DFT results

[HSE06] wurtzite gallium(III) nitride, Cd-on-Ga substitution next to an interstitial F atom (Cd(Ga)–F(i)), charge -1, spin 1/2, about C1 symmetry, nucleus: Cd with 4 N at 2.15 to 2.52 Å and 1 F at 2.37 Å, part of the defect, 2.52 Å from the atom with the most spin (remark: the isotropic part lacks core polarization): isotropic part of the hyperfine interaction with cadmium-111 = 198 MHz, ¹¹¹Cd dipolar hyperfine constant A_dip (A∥ = A_iso + 2A_dip) = -21.9 MHz
[PBEsol on HSE06 geometries] zinc-blende gallium(III) phosphide (F-43m, no. 216), Cd-on-Ga substitution next to a missing P atom (Cd(Ga)–V(P)), charge +1, spin 1/2, about Cs symmetry, nucleus: Cd with 3 P at 2.49 Å, part of the defect, 3.96 Å from the atom with the most spin (remark: this charge is never the stable one; the isotropic part lacks core polarization): isotropic part of the hyperfine interaction with cadmium-111 = -88.5 MHz, ¹¹¹Cd dipolar hyperfine constant A_dip (A∥ = A_iso + 2A_dip) = -27.5 MHz